{"compound": "monoclinic gallium(III) oxide", "system": "gallium-site arsenic (As_Ga), charge +2, on the Ga site with 4 O at 1.84 to 1.87 Å, atom: O with 1 As at 1.71 Å and 1 Ga at 2.12 Å, 1.7 Å from the defect", "method": "PBEsol ΔSCF on r2SCAN geometries", "remark": "such values missed their lab check", "core-level O 1s binding-energy shift (relative to the same site in the perfect crystal) [eV]": 1.66, "core-level O 1s binding-energy shift (relative to the mean over O's sites in the perfect crystal) [eV]": 1.77}
{"compound": "wurtzite zinc oxide", "space_group": "P6₃mc, no. 186", "system": "silver-vacancy pair (Ag_Zn–Vac_O), charge +1, atom: O with 3 Zn at 1.93 to 1.94 Å and 1 Ag at 2.28 Å, 2.3 Å from the defect", "method": "PBEsol ΔSCF on r2SCAN geometries", "remark": "such values missed their lab check", "core-level O 1s binding-energy shift (relative to the perfect crystal) [eV]": -0.23}
{"compound": "amorphous In-Ga-Zn oxide (In:Ga:Zn = 2:1:2)", "system": "O atom (neighbours Ga at 1.78 Å (which has 4 O), Ga at 1.91 Å (5 O), In at 2.15 Å (6 O)), defect-free, quenched sample 4", "method": "HSE06 ΔSCF on r2SCAN geometries", "remark": "not checked against measurements; a learned potential made the glass", "core-level O 1s binding-energy shift (relative to its element's mean in the defect-free film) [eV]": -0.12}
{"compound": "anatase (titanium dioxide)", "system": "titanium-site aluminum (Al_Ti), charge -1, atom: O with 2 Ti at 1.90 Å and 1 Al at 1.92 Å, 1.9 Å from the defect", "method": "r2SCAN ΔSCF", "remark": "such values missed their lab check", "core-level O 1s binding-energy shift (relative to the perfect crystal) [eV]": -0.12, "initial-state part of the O 1s shift (relative to the perfect crystal) [eV]": -0.37, "final-state (screening) part of the O 1s shift (relative to the perfect crystal) [eV]": 0.25}